DFT results

Formula, Space group, Case, Method, Remark, Result
VSi, "P213, #198", -, PET-OMat-S (machine-learned potential), -, bulk modulus 168 GPa
Co4PtNi, "P-6m2, #187", -, GGA-PBEsol, -, net moment 1.30 μB/atom
ordered Si0.25Ge0.75, "P3m1, #156", (0001) in-plane biaxial strain of -1.5%, GFN1-xTB (tight binding), -, "energy relative to the unstrained cell 5.424 meV/atom; mean in-plane stress, positive in tension -2.497 GPa"
IrNiFe2Ag3, "Cm, #8", -, GGA-PBEsol, -, net moment 0.91 μB/atom
TiVSTe3, P3m1, -, r²SCAN+rVV10, -, net moment 0.24 μB/atom
Cs2Li4UO6, "P-3m1, #164", -, GGA-PBEsol, -, energy of formation -2.17 eV/atom
Ba2Ni4Sn3Bi, "P-4m2, #115", -, r2SCAN meta-GGA, -, energy of formation -0.34 eV/atom
Pb3ZnSTe3, "R3m, #160", -, DFT-LDA, without LO-TO splitting, top optical phonon 332 cm-1
ordered Sn1.5Si1.5N4, "Pm, #6", -, HSE06 hybrid DFT, -, lattice constant a 8.184 Å; lattice constant b 3.140 Å; lattice constant c 8.244 Å; density 4.965 g/cm³; mean distance to the nearest neighbour 1.808 Å; β of the conventional cell 119.3 °
BaSr2Mg3O6, "C2, #5", -, r2SCAN meta-GGA, -, mean electron mass 0.42 m_e
Cs2CuIrCl6, "Fm-3m, #225", -, HSE06 hybrid DFT, -, computed smallest direct gap 2.005 eV
W6Cu7, "R-3m, #166", -, HSEsol, -, density of states within about 0.4 eV of the Fermi level 0.483 states/eV per atom
PbCd3S3Se, "R3m, #160", -, HSE06 hybrid DFT, -, energy of formation -0.63 eV/atom
ScPd4ZnGa2, Immm, -, r2SCAN meta-GGA, -, density 9.270 g/cm³; mean distance to the nearest neighbour 2.675 Å; lattice constant a 6.212 Å; lattice constant b 6.333 Å; lattice constant c 12.30 Å
CoPdPt6Ni6, "Cm, #8", -, GGA-PBEsol, -, energy of formation 0.01 eV/atom
Ta2TiSiC4, "P3m1, #156", (10-10) in-plane biaxial strain of +2%, r2SCAN meta-GGA, -, volume 13.2 Å³/atom